Simulation summary

## Ir [Fm-3m], free-standing 0.67 nm thick (111) film, 3 atomic layers, with 7.8 H atoms/nm² adsorbed in an ordered layer on the top face
r2SCAN results
H height above the topmost atom of the film: 1.59 Å
smallest H adatom–Ir nearest-neighbour separation: 1.59 Å

## fluorinated wz-ZnO(10-10) (11.9 F/nm²) with adsorbed F₂, coverage 0.75 per nm², reacted: split into 2 × F (on Zn), 1 F-F bond opened
ωB97M-V//r2SCAN+rVV10 results
remark: not checked against measurements; the surface is metastable, as it has a lower form; other products may be lower
reactive adsorption energy from the gas (negative if exothermic): -3.59 eV

## a regular Al-O bond near the interface of amorphous Al2O3 on amorphous In3GaZn2O8, 0.0 Å into the amorphous Al2O3 from interface 1, total charge 0, reaction: among the atoms of Al-O + HF, a step that breaks Zn-O, Zn-O, O-H, O-Al and Al-O and forms Ga-O, Zn-O, Zn-O, Zn-O, O-H and Al-O
r2SCAN+rVV10 results
remark: one path at one site in one model; may include a change elsewhere in the stack; not checked against measurements
reaction energy: -0.19 eV

## β-Si₃N₄, point defect Mg_Si, charge -1, Cs symmetry, local vibrational mode: the 3rd highest of 3, mostly of atoms other than the defect's Mg, in a phonon gap
r2SCAN results
remark: its lab check passed, but had no case like this; may lie within the host's longitudinal optical band
Δω_harm (²⁴Mg → ²⁶Mg at the defect Mg): -1.3 cm⁻¹

## Be-alloyed rock-salt MgO containing 2 Be in place of Mg per 16 formula units, one special quasirandom structure, (111) film biaxially strained by -1%, space group P1, pseudocubic a ≤ b ≤ c
r2SCAN+rVV10 results
remark: not checked against measurements
a-axis lattice constant: 4.140 Å
lattice parameter b: 4.141 Å
c lattice parameter: 4.152 Å
formula unit volume Vfu: 17.79 Å3
max. cell-angle deviation from 90°: 0.5 degrees

## MoCpN adsorbed on Mo(110)
rev-vdW-DF2 results
Mo–N bond distance in the adsorbate: 2.06 Å

## interstitial O in amorphous InGaZnO4 of low density (5.24 g/cm³), at a site where it rests at charge 0 as a peroxide ion, with O bonded to Ga at 1.93 Å, In at 2.28 Å, and O bonded to Zn at 1.96 Å, In at 2.22 Å, Fermi level at the conduction band minimum, against ½O2
DD-PBE0 results
remark: a learned potential made the glass; not checked against measurements, and a related check on crystals missed; a single hole may be bound too weakly; one site in one model; a lower form of another sort isn't counted
E_f (q = -1): 0.04 eV

## hydroxylated m-ZrO₂(-111), OH_br density = 4.5 nm⁻² (br = bridging), reaction OH* + MeSO3H → O3SMe* + H2O (surface group's replacement), 1.33 nm² supercell
rev-vdW-DF2//r2SCAN+rVV10 results
remark: not checked against measurements
adsorption energy before reaction (negative if bound): -1.13 eV